When Ag2ZnGeSe4 (Fmm2) is calculated with GGA-PBEsol, the mean atomic volume is 24.3 Å^3/atom.